Simulation summary

r2SCAN with the gap of HSE06, with independent particles gives tetragonal Tl2ZnSnTe4 (I-42m) a maximum principal long-wavelength index of refraction of 3.51 and a single-oscillator energy E_0 of 3.3 eV.
r2SCAN with the gap of HSE06, with independent particles predicts that rhombohedral SnGeO3 (R-3) has a maximum principal long-wavelength index of refraction of 2.13 and a single-oscillator energy E_0 of 6.5 eV.
r2SCAN with the gap of HSE06, with independent particles predicts that trigonal Ca3Al3SbSi2O14 (P321) has a maximum principal long-wavelength index of refraction of 1.69 and a single-oscillator energy E_0 of 12.7 eV.
r2SCAN with the gap of G0W0 from r2SCAN, with independent particles gives tetragonal Ba3SiO5 (I4/mcm) (gap: G0W0) a maximum principal long-wavelength index of refraction of 1.81 and a single-oscillator energy E_0 of 11.7 eV.
r2SCAN with the gap of HSE06, with independent particles gives orthorhombic Y3SbO7 (Cmcm) a maximum principal long-wavelength index of refraction of 1.92 and a single-oscillator energy E_0 of 10.7 eV.
r2SCAN+U with the gap of G0W0 from r2SCAN, with independent particles gives monoclinic HfO2 (P2_1/c) (gap: G0W0) a maximum principal long-wavelength index of refraction of 2.06 and a single-oscillator energy E_0 of 11.3 eV.
r2SCAN with the gap of HSE06, with independent particles predicts that AlS (R3m) has a maximum principal long-wavelength index of refraction of 2.44 and a single-oscillator energy E_0 of 5.7 eV.